Compound	Case	Method	Remark	Result
amorphous SiO2 with 4.1 OH per nm²	band of the symmetric C-H stretch of CH2 bonded to C and Si (one mode per cell) at the reacting site before the step O-H* + O-Si(nPr)Cl2* → (O)2Si(nPr)Cl* + HCl (earlier: Si(nPr)Cl3 binds at O-H and loses Cl as HCl), 1.5 nm² cell	rev-vdW-DF2	such values missed their lab check in r2SCAN+rVV10; one small patch, and a learned potential made the glass	band position (harmonic approximation) 2915 cm^-1
β-Si3N4(0001) (NH2: 6.0 nm⁻², NH: 6.0 nm⁻²)	band of the N-H stretch of hydrogen-bonded NH bonded to two Si (the higher in wavenumber of 2 such; one mode per cell) at the reacting site before the step N-H* + N-Hf(NH2)3* → (N)2Hf(NH2)2* + NH3 (earlier: HfCl4 binds at N-H and loses Cl as HCl, then NH3 replaces the grafted group's Cl with NH2, releasing HCl (three times)), 1.5 nm² cell	r2SCAN+rVV10	such values missed their lab check in r2SCAN+rVV10	band position (harmonic approximation) 3402 cm^-1; vibrational wavenumber in the harmonic approximation with hydrogen exchanged for deuterium 2487 cm^-1